When SrNiN [P4/mmm, tetragonal] is calculated with phonons alone in PBEsol, at 300 K, the electron mean free path λ (300 K) is 34.4 nm.
When Zr$_4$C$_3$N [Pm-3m, cubic] is calculated with phonons alone in PBEsol, at 300 K, the electron mean free path λ (300 K) is 10.7 nm.